* the gas-phase reaction SnCp2 + H2O → SnCp(OH) + CpH: ωB97M-V//PBE0-D3(BJ) (remark: not checked against measurements) Gibbs energy of reaction at 298 K and 1 bar 16 kJ/mol, Gibbs energy of reaction at 500 K and 1 bar 12 kJ/mol, Gibbs energy of reaction at 700 K and 1 bar 7 kJ/mol